Calculated properties

LaNiAl3 (space group I4mm) was studied in GGA-PBEsol, where its bulk resistivity at room temperature equals 25 μΩ cm.

tetragonal CoRuCaSi2 (space group No. 119) was studied in GGA-PBEsol, where its bulk resistivity at room temperature equals 22 μΩ cm.

Within GGA-PBEsol, monoclinic InAgSr (space group No. 12) is found to have a bulk resistivity at room temperature of 35 μΩ cm.

tetragonal InAu6 (space group No. 123) was studied in r²SCAN, where its bulk resistivity at room temperature equals 14 μΩ cm.